DFT results

DFT-LDA gives MgCd2STeSe in C2/c (remark: doubtful: the cell and its end members may not have kept one structure) a formation energy referenced to the Immm phases of MgCd2SSe2 and MgCd2STe2 of 10.08 meV atom⁻¹.